DFT results

Ga₅AlN₂As₄ (space group P3m1)
functional: GGA-PBEsol
formation energy: -0.15 eV per atom

chalcopyrite AgGaS₂ (space group I4̄2d)
functional: rSCAN
computed band gap: 1.52 eV
experiment: band gap = 2.55 eV (chalcopyrite)